Simulation summary

With r2SCAN+rVV10, we obtain for ZnNa2SiTe4 (space group I-42m) a density of 4.11 g/cm³, an energy above competing phases of 120 meV/atom and a cohesive energy of 2.85 eV/atom.